r2SCAN predicts that the V_{In}⁰ defect (site 2 of 3) in AlGaIn₃Sb₅ [Imm2, No. 44] (30-atom cell, from the pure elements) has a defect formation energy of 2.83 eV. HSE12 gives the (100) facet of tetragonal BaO₂ [I4/mmm, No. 139] (15.1 Å film) a VBM depth below vacuum of 4.66 eV. LDA gives the P_{Se} defect in In₅AgS₄Se₄ [P-42m, No. 111] (1 in 8) (remark: doubtful: it includes the strain energy of another functional's geometry) a substitution energy E_sub of 1.41 eV. HSE06 predicts that the (100) surface of ScFeC2 [P4/nmm] (5.0 Å film) has a magnetic moment per atom of 0.66 Bohr magnetons per atom. r2SCAN predicts that the Al_{Si} defect in Mn5Si3-type Ti₅Si₃ (1 in 18) has a substitution energy E_sub of 1.36 eV. PBEsol gives Se substituting for I (site 1 of 2) in RbKPb2I6 [R3] (1 in 18) (remark: doubtful: the moment doesn't fit the electron count, so bands are partly filled on this k-mesh) a total magnetization of the cell of 0.778 Bohr magnetons and a highest spin magnetic moment among all atomic sites of 0.260 Bohr magnetons. PBEsol gives Mo₃V₂NbSi₂ [C2, No. 5] a DOS within ~0.4 eV of E_F of 0.499 states/eV per atom and an E_mix (ref. V₃Mo₃Si₂ and Nb₃Mo₃Si₂, both R32) of 24.86 meV atom⁻¹. r2SCAN gives the (110) facet of CuAu₂Ti [P4/mmm, No. 123] (6.3 Å film) (remark: doubtful) a magnetic moment per atom of 0.28 Bohr magnetons per atom. r2SCAN gives the (110) facet of GaCuGe [F-43m, No. 216] (10.2 Å film) a mean nearest-neighbour distance of 2.482 angstrom, a slab thickness d between the centres of the outermost atoms of 8.309 angstrom and a shortest interatomic contact of 2.430 angstrom. BEEF-vdW predicts that the V_{N}⁰ defect (site 2 of 3) in Al₂Ga₃ScN₆ [P-4m2, No. 115] (48-atom cell, from the pure elements) (remark: doubtful: it includes the strain energy of another functional's geometry) has a defect formation energy of 4.34 eV. vdW-DF3-opt1 gives the (110) facet of Al₄Rh₅Zr [P4/mmm, No. 123] (8.4 Å film) a calculated band-gap energy of 0.00 eV. PBEsol gives a neutral O vacancy (3-fold site) in K4Hf5O12 [P-3m1] (42-atom cell, from the pure elements) a defect formation energy of 6.35 eV. HSE06 predicts that the (11-20) facet of PdIr₂Fe [R3m, No. 160] (8.1 Å film) has a calculated band-gap energy of 0.00 eV. optB88-vdW gives the Hg_{Au} defect (next to 4 Ag and 8 Au) in Ag₄Au₅ [I4/mmm, No. 139] (1 in 15) a DOS within ~0.4 eV of E_F of 0.305 states/eV per atom. HSE06 gives In₂AgCuSb₂S₈ [Imm2, No. 44] a volume per atom of 22.2 Å³ per atom. PBEsol predicts that the Pt_{Ge}⁰ defect (8-fold site) in ordered Pt₃Ge₁.₅Si₀.₅ [C2/m, No. 12] (30-atom cell) has a DOS within ~0.4 eV of E_F of 0.340 states/eV per atom.